AgZn6Al2 in #12
functional: DFT (r2SCAN)
states at the Fermi level: 0.21 per eV per atom

Co2FeAl in Fm-3m
functional: DFT (r2SCAN)
states at the Fermi level: 0.23 per eV per atom